Computed values

Calculations on Ta3W2Ru (space group P3m1) with MS0 yield an electronic density of states near the Fermi level (within about 0.2 eV) of 0.483 states/eV per atom.

With DFT-LDA, we obtain for CsYCdBr6 (space group P312) an enthalpy of formation of -1.87 eV/atom.

Calculations on Co3Ge (space group Pm-3m) with r²SCAN yield a softest optical mode frequency at q = 0 (negative if unstable) of 158.1 1/cm.

With GGA-PBEsol, we obtain for RbFeF6 (space group R-3m) (remark: doubtful) a hole eff. mass (directional harmonic avg.) of 4.497 m0.

With PET-OMat-S (machine-learned potential), we obtain for Sr2Ag2PAs (space group P-6m2) a Voigt–Reuss–Hill shear modulus of 31.95 GPa, an aggregate Young's modulus Y (VRH) of 79.75 GPa, a second-order elastic constant C11 of 119.5 GPa, a second-order elastic constant C12 of 46.27 GPa, a second-order elastic constant C13 of 23.60 GPa and a second-order elastic constant C33 of 71.88 GPa.

Calculations on cadmium indium selenide (space group I4/m) with HSE yield a softest optical mode frequency at q = 0 (negative if unstable) of 57.26 1/cm.

With DFT-LDA, we obtain for RbICl2 (space group R-3m) a hole eff. mass (directional harmonic avg.) of 1.041 m0, a Voigt–Reuss–Hill shear modulus of 7.99 GPa, an aggregate Young's modulus Y (VRH) of 21.03 GPa, a second-order elastic constant C11 of 31.50 GPa and a second-order elastic constant C12 of 15.48 GPa.

With MS-PBEl, we obtain for Ga3NAs2 (space group P3m1) ((10-10) in-plane biaxial strain of +1.2%) an atomic volume of 19.5 Å³/atom.

Calculations on Sr2BiF2 (space group I4/mmm) with r²SCAN yield a unit-cell parameter a of 4.068 Å, a c-axis length of 14.38 Å, a ρ of 5.891 g/cm^3 and an average nearest-neighbor distance of 2.701 Å.

Calculations on K2RbYI6 (space group R3) with SevenNet-l3i5 (machine-learned potential) yield an atomic volume of 52.0 Å³/atom.

Calculations on SnPbSi2Te6 (space group P312) with r2SCAN+rVV10 yield an atomic volume of 32.7 Å³/atom.

Calculations on BaIrGa2 (space group R-3m) with PET-OMat-S (machine-learned potential) yield a bulk elastic modulus of 62 GPa.

With DFT-LDA, we obtain for AsSeCl (space group P3m1) an atomic volume of 22.6 Å³/atom.

Calculations on BaZnPH (space group P3m1) with GGA-PBEsol yield an enthalpy of formation of -0.73 eV/atom.

With HSE12s, we obtain for CrAlH6 (space group R-3) a softest optical mode frequency at q = 0 (negative if unstable) of 298.4 1/cm.

With HSE, we obtain for BaLaZnIn3 (space group P3m1) a shear sound speed (polycrystalline) of 2.142 km/s and a Debye characteristic temperature from elastic data of 225.9 K.

With GGA-PBEsol, we obtain for RbMgInCl6 (space group P312) a Voigt–Reuss–Hill shear modulus of 7.61 GPa, an aggregate Young's modulus Y (VRH) of 19.92 GPa, a second-order elastic constant C11 of 37.11 GPa, a second-order elastic constant C12 of 16.49 GPa and a second-order elastic constant C13 of 11.35 GPa.

With MS-B86bl, we obtain for MgCd4Se2Te3 (space group I-4m2) an enthalpy of formation of -0.63 eV/atom.

Calculations on Ga2Al2PAs3 (space group Cm) with N12-SX yield a theoretical bandgap of 1.84 eV.

Calculations on TaSn (space group I4/mmm) (on the lattice of VSn) with GGA-PBEsol yield an electronic density of states near the Fermi level (within about 0.2 eV) of 0.796 states/eV per atom, an average Fermi velocity of 3.979 10⁵ m/s, a directionally averaged bare plasma frequency of 4.803 eV, an ω_p (basal plane) of 5.449 eV, a c-axis Drude plasma frequency of 3.133 eV and an orientationally averaged ρλ figure of merit of 9.919 10⁻¹⁶ Ω m².

Calculations on Hf2NbAu (space group P4/mmm) with GGA-PBEsol yield a softest optical mode frequency at q = 0 (negative if unstable) of 94.67 1/cm.

As measured, CdS (P63mc) has a = 4.135 Å (300 K) and a density of 4.82 g/cm³ (300 K). With r²SCAN, we obtain for wurtzite CdS (space group P63mc) a unit-cell parameter a of 4.164 Å, a c-axis length of 6.766 Å, a ρ of 4.723 g/cm^3, an average nearest-neighbor distance of 2.544 Å and an average distance from S to its 4 nearest neighbors of 2.546 Å.

With MACE-MPA-0 (machine-learned potential), we obtain for SrMg2Sb2O8 (space group R-3) a second-order elastic constant C44 of 19.18 GPa, a Poisson's ratio (Voigt–Reuss–Hill average) of 0.253, a v_L (polycrystal) of 3.954 km/s, a shear sound speed (polycrystalline) of 2.274 km/s and a Debye characteristic temperature from elastic data of 311.8 K.

Calculations on PtSi3C3Sn (space group Pm) with DFT-LDA (remark: doubtful: it includes the strain energy of another functional's geometry) yield an enthalpy of formation of 0.19 eV/atom.